Simulation summary

Compound  Method  Remark  Result
V_O in a-InGaZnO4 (cooling rate 3 K/ps)  HSE06  a learned potential made the glass; not checked against measurements; the RPA puts such levels lower in energy; leaves out sites that trap nothing; some of its traps are shallow in r2SCAN, and may ionise in a larger cell  standard deviation over sites of the transition level (+2/0) 0.44 eV; standard deviation over sites of the transition level (+2/0, after any downhill hop at each charge) 0.34 eV; standard deviation over sites of the transition level (+2/0, with both charges kept at one site) 0.39 eV
H interstitial in amorphous In-Ga-O (In:Ga = 2:1)  HSE06 (relaxed in HSE06)  a learned potential made the glass; not checked against measurements; the RPA puts such levels lower in energy  standard deviation over sites of the transition level (+1/-1, counting only the hydride at -1) 0.21 eV
substitutional N on the O site in amorphous In-Zn-O (In:Zn = 5:1)  HSE06 (relaxed in HSE06)  a learned potential made the glass; not checked against measurements, and a related check on crystals missed  standard deviation over sites of the transition level (+1/-1) 0.30 eV; standard deviation over sites of the transition level (+1/0) 0.36 eV; standard deviation over sites of the transition level (0/-1) 0.42 eV; standard deviation over sites of the transition level above valence band (+1/-1) 0.37 eV; standard deviation over sites of the transition level above valence band (+1/0) 0.42 eV; standard deviation over sites of the transition level above valence band (0/-1) 0.47 eV
hydrogen-occupied oxygen vacancy (one H) in a-In-Ga-Zn-O, metal atomic ratio In:Ga:Zn = 4:1:1  HISS  a learned potential made the glass; not checked against measurements; leaves out sites that trap nothing; some of its traps are shallow in r2SCAN, and may ionise in a larger cell  standard deviation over sites of the transition level (+1/-1) 0.34 eV; standard deviation over sites of the transition level (+1/-1, after any downhill hop at each charge) 0.35 eV
O interstitial in 5:1:6 (In:Ga:Zn) amorphous In-Ga-Zn oxide  HSE06 (relaxed in HSE06)  a learned potential made the glass; not checked against measurements, and a related check on crystals missed  standard deviation over sites of the transition level (0/-2) 0.17 eV; standard deviation over sites of the transition level (0/-1) 0.30 eV; standard deviation over sites of the transition level (-1/-2) 0.22 eV; standard deviation over sites of the transition level above valence band (0/-2) 0.17 eV; standard deviation over sites of the transition level above valence band (0/-1) 0.30 eV; standard deviation over sites of the transition level above valence band (-1/-2) 0.21 eV
an O vacancy in amorphous Ga-Zn oxide (Ga:Zn = 1:5)  HISS  a learned potential made the glass; not checked against measurements  standard deviation over sites of the transition level (+2/0) 0.35 eV; standard deviation over sites of the transition level (+2/0, after any downhill hop at each charge) 0.28 eV; standard deviation over sites of the transition level (+2/0, with both charges kept at one site) 0.34 eV
Cl on O's site in amorphous In-Ga-Zn oxide (In:Ga:Zn = 3:1:1)  HSE06 (relaxed in HSE06)  a learned potential made the glass; not checked against measurements; some sites trap no further electrons; some of its traps are shallow in r2SCAN, and may ionise in a larger cell  standard deviation over sites of the transition level (+1/-1) 0.36 eV
H interstitial in 5:1:3 (In:Ga:Zn) amorphous In-Ga-Zn oxide  DD-PBE0  a learned potential made the glass; not checked against measurements; some of its traps are shallow in r2SCAN, and may ionise in a larger cell  standard deviation over sites of the transition level (+1/-1) 0.19 eV; standard deviation over sites of the transition level (+1/-1, after any downhill hop at each charge) 0.21 eV
N on O's site in amorphous In-Ga-Zn oxide (In:Ga:Zn = 3:2:1)  HISS  a learned potential made the glass; not checked against measurements, and a related check on crystals missed; a single hole may be bound too weakly  standard deviation over sites of the transition level (+1/0) 0.39 eV; standard deviation over sites of the transition level (0/-1) 0.34 eV; standard deviation over sites of the transition level above valence band (+1/0) 0.37 eV; standard deviation over sites of the transition level above valence band (0/-1) 0.37 eV
one Cl atom replacing one O atom in amorphous In-Ga-Zn oxide (In:Ga:Zn atomic ratio 1:3:2)  HSE06  a learned potential made the glass; not checked against measurements; some of its traps are shallow in r2SCAN, and may ionise in a larger cell  standard deviation over sites of the transition level (+1/-1) 0.29 eV